| crystal | space group | case | functional | computed smallest direct gap [eV] |
|---|---|---|---|---|
| tin sulfide (Sn5S6) | C2/m | (010) slab, 11.2 Å slab | optB86b-vdW | 0.551 |